Computed values

| crystal | space group | method | remark | E − E(I4/mmm) [meV atom⁻¹] |
|---|---|---|---|---|
| Ta2O5 (tantalum(V) oxide) | Pbam | PBEsol | doubtful: it includes the strain energy of another functional's geometry | -55.51 |